BaBe2(BO3)F3 (No. 182); r2SCAN+rVV10; formation enthalpy: -3.40 eV atom⁻¹